{"compound": "Zr6C2N", "space_group": "P42/mnm", "method": "r²SCAN", "surface energy of the lowest termination of the easiest face [J/m²]": 1.79, "work function of the lowest termination of the easiest face [eV]": 3.48}
{"compound": "Al₄AuRu₃", "space_group": "P4/mmm", "method": "RPA on RPBE's orbitals, for r²SCAN's lowest face", "surface energy by the RPA [J/m²]": 1.62}
{"compound": "O₄Sc₂Y", "space_group": "Cmcm", "system": "(001) slab", "method": "r²SCAN+rVV10", "surface energy [J/m²]": 1.61}
{"compound": "B₇Fe₈Li₁₆MnO₃₂", "space_group": "C2", "method": "HSE06", "remark": "the magnetic order is undecided", "magnetic moment [μB per atom]": 0.09}
{"compound": "Cd₂Mg₂Se₃Te", "space_group": "C2", "system": "substitutional As on the Se site (AsSe)", "method": "the study of a defect (r²SCAN+rVV10, along one configuration coordinate)", "width of the defect's emission band at half its height, at 300 K [eV]": 0.34, "defect's Huang-Rhys factor": 14.4}
{"compound": "CrGe₁₆P₃₂Zn₁₅", "space_group": "I-4", "method": "r²SCAN", "formation energy [eV per atom]": -0.27}
{"compound": "Cu2CoB2O6", "space_group": "P21/c", "system": "neutral O vacancy", "method": "r²SCAN+U", "change of the net moment by a vacancy [μB]": 2}
{"compound": "Al₁₀O₄₈Si₁₄Sr₅", "space_group": "P1", "method": "r²SCAN", "density [g/cm³]": 2.96, "energy above competing phases [meV/atom]": 35, "cohesive energy [eV/atom]": 6.40}
{"compound": "Ni₃Pu₂Si", "space_group": "P6₃/mmc", "method": "r²SCAN", "volume [Å³ per atom]": 15.1}
{"compound": "Bi5Ir2O12", "space_group": "C2/m", "method": "r²SCAN+rVV10", "energy to sulfide it with H2S [eV per H₂S]": -3.80}
{"compound": "O₂₄Si₅TiZn₁₂", "space_group": "P1", "method": "r²SCANh", "calculated least direct gap [eV]": 4.50, "density [g/cm³]": 4.27, "energy above competing phases [meV/atom]": 10}
{"compound": "La₅Si₃", "space_group": "C2/m", "method": "r²SCAN", "bulk modulus [GPa]": 48}
{"compound": "PZT 50/50", "space_group": "P4mm", "method": "r²SCAN with spin-orbit coupling", "band gap with spin-orbit coupling in r2SCAN [eV]": 2.62}
{"compound": "Au₅Pd₂Zn", "space_group": "P4mm", "method": "r²SCAN", "shear modulus [GPa]": 32, "Young's modulus [GPa]": 89}
{"compound": "Hf3Ir5B2", "space_group": "P4/mbm", "method": "PBEsol", "bulk modulus [GPa]": 275}
{"compound": "Cu2CdGeTe2S2", "space_group": "C2", "system": "interstitial F", "method": "the study of a defect (r²SCAN, against HSE06's band edges)", "defect's formation energy in mid-gap, under the growth that favours it [eV]": 1.07, "interstitial's formation energy in mid-gap, from its element [eV]": -2.22}